Simulation summary

formula	symmetry	functional	result
trigonal Cs2CeHoSe4	P-3m1, No. 164	r²SCAN+rVV10	ΔEf -2.0 eV/atom
cubic Pt7In	Fm-3m, No. 225	DFT-r2SCAN	density of states at the Fermi energy including spin-orbit interaction 1.08 per eV per atom
monoclinic Y2AtCl2	C2/m, No. 12	r²SCAN+rVV10	electron effective mass along b 0.90 mₑ; me* (3° from [001]) 1.5 mₑ; CB effective mass me* at 3° from the a* direction 9.1 mₑ
monoclinic Rb2PaCl4F2	C2/m, No. 12	DFT-HSE06	calculated energy gap 3.4 eV
tetragonal Ag2CuPS4	I-4, No. 82	DFT-r2SCAN	in-plane (ab) electron effective mass 0.24 mₑ; electron effective mass me* along the c direction 0.27 mₑ
orthorhombic Sr2Pd4Sb3	Cmce, No. 64	DFT-r2SCAN	n(Pd 4d) per atom summed over filled states 9.5; occupied Pd 4d band centre relative to EF -3.14 eV; n(Sb 5s) per atom summed over filled states 1.7; occupied Sb 5s band centre relative to EF -9.71 eV; n(Sb 5p) per atom summed over filled states 3.7; occupied Sb 5p band centre relative to EF -3.41 eV
rhombohedral Pd4AuTe8	R-3m, No. 166	r²SCAN+rVV10	bulk resistivity times mean free path along the axis where the product is largest 21.2 ×10⁻¹⁶ Ω m²
Gd6NpO12	R-3	DFT-r2SCAN	volume per atom 15 A^3/atom
tetragonal Cr3Pd12Zn	P4/mmm, No. 123	DFT-r2SCAN	net spin moment 0.0 μB/atom
Cs2ScGaTe4	Fddd	r²SCAN+rVV10	avg. Bader charge (Cs) 0.80 e; avg. Bader charge (Sc) 1.62 e; avg. Bader charge (Ga) 0.64 e; avg. Bader charge (Te) -0.96 e
orthorhombic BaSrMgAg	Amm2, No. 38	DFT-r2SCAN	volume per atom 38 A^3/atom
trigonal Cs3AtCl2	P-3m1, No. 164	r²SCAN shifted to the HSE06 gap + spin-orbit coupling	refractive index n (λ → ∞) 1.69; high-frequency dielectric constant ε∞ 2.85; n(589 nm) 1.73; long-wavelength refractive-index anisotropy 0.012; birefringence at a wavelength of 589 nm 0.014; Abbe no. 24
Sc2CrTeO8	Cmmm	r²SCAN shifted to the HSE06 gap	refractive index n (λ → ∞) 2.12; high-frequency dielectric constant ε∞ 4.50; n(589 nm) 2.22; long-wavelength refractive-index anisotropy 0.337; birefringence at a wavelength of 589 nm 0.455; absorption threshold for vertical transitions at α = 1 μm⁻¹ 2.44 eV
orthorhombic EuZnSn	Pnma, No. 62	DFT-r2SCAN	net spin moment 2.4 μB/atom
InGeSbO6	P42nm	DFT-r2SCAN	mh* (ab plane) 1.6 mₑ; mh* (∥ c) 2.1 mₑ
monoclinic copper(II) selenite (CuSeO3)	C2/m, No. 12	r²SCAN+rVV10	mh* (DOS) 10 mₑ; effective density of states at the valence band edge at room temperature 8.2e+20 cm^-3; ΔE to next VB (same spin) 0.22 eV
tetragonal CaRuIrGe2	I-4m2, No. 119	DFT-r2SCAN	bulk resistivity times mean free path along the axis where the product is largest 20.7 ×10⁻¹⁶ Ω m²
monoclinic Mo3S7Cl4	P21/c, No. 14	r²SCAN+rVV10	energy separation between the two highest valence bands 0.00 eV
rhombohedral Ca3Au8Sb	R3m, No. 160	DFT-r2SCAN	g(EF) 0.33 per eV per atom
tetragonal Sr2Ag4In3Sn	P-4m2, No. 115	DFT-r2SCAN	R(450 nm) 53 %; R(550 nm) 70 %; R(633 nm) 73 %; R(650 nm) 73 %
Ti2AgGa3	Imm2	DFT-r2SCAN	mean Bader atomic volume of titanium 11.9 Å3; mean Bader atomic volume of silver 19.5 Å3; mean Bader atomic volume of gallium 17.3 Å3
monoclinic KCdZnBr5	C2/c, No. 15	r²SCAN+rVV10 shifted to the HSE06 gap	refractive index n (λ → ∞) 1.86; high-frequency dielectric constant ε∞ 3.45; n(589 nm) 1.91; long-wavelength refractive-index anisotropy 0.040; birefringence at a wavelength of 589 nm 0.045; Abbe no. 24
BaSc2Bi2O	P4/mmm	r²SCAN+rVV10	plasma frequency ωp 1.80 eV; square root of the mean-square Fermi velocity 4.66 ×10⁵ m/s; figure of merit ρ0λ 74.7 ×10⁻¹⁶ Ω m²; lowest free-carrier plasma energy 1.41 eV; plasma frequency along the direction where it is highest 2.39 eV; best-axis ρλ 52.6 ×10⁻¹⁶ Ω m²
Ce2NpO6	P-3m1	DFT-HSE06	calculated smallest valence-to-conduction band separation at the same k-point 1.97 eV
monoclinic HoHP4O12	P21/c, No. 14	DFT-r2SCAN	elastic stiffness constant C46 -1.4 GPa
tetragonal Nb2Ru3Ga	P4/mmm, No. 123	DFT-r2SCAN	n(Nb 4d) per atom summed over filled states 4.0; occupied Nb 4d band centre relative to EF -3.59 eV; n(Ru 4d) per atom summed over filled states 7.3; occupied Ru 4d band centre relative to EF -3.31 eV; n(Ga 4s) per atom summed over filled states 1.0; occupied Ga 4s band centre relative to EF -7.94 eV
Ta2Cr4C3As3	C2/c	DFT-r2SCAN	bulk resistivity times mean free path along the axis where the product is largest 44.9 ×10⁻¹⁶ Ω m²
orthorhombic ZrCuGa	Imm2, No. 44	DFT-r2SCAN	4d-projected local density of states at the Fermi level per eV per zirconium atom 1.12; 3d-projected local density of states at the Fermi level per eV per copper atom 0.14; 4s-projected local density of states at the Fermi level per eV per gallium atom 0.012; 4p-projected local density of states at the Fermi level per eV per gallium atom 0.22
orthorhombic Mg2CoH4	Cmcm, No. 63	DFT-r2SCAN	ΔE to next VB (same spin) 0.19 eV
cubic Cs2NaPuF6	Fm-3m, No. 225	DFT-r2SCAN	conduction-band density-of-states effective mass 32 mₑ; effective conduction band density of states (300 K) 4.6e+21 cm^-3; energy of the next same-spin conduction band above the lowest conduction band 0.00 eV; ΔE from CBM to opposite-spin CBM 1.27 eV; mh* (DOS) 32 mₑ; effective density of states at the valence band edge at room temperature 4.5e+21 cm^-3
monoclinic W3Al2Si4	C2, No. 5	DFT-r2SCAN	5d-projected local density of states at the Fermi level per eV per tungsten atom 0.87; 3p-projected local density of states at the Fermi level per eV per aluminum atom 0.098; 3p-projected local density of states at the Fermi level per eV per silicon atom 0.082
orthorhombic TlZnScF6	Imma, No. 74	r²SCAN + spin-orbit coupling	magnitude of the valence-band spin splitting 0.00 meV; linear-in-k valence-band spin-splitting parameter 0.00 eV Å; spin splitting ΔCB 0.00 meV; spin-splitting parameter α of the conduction band 0.00 eV Å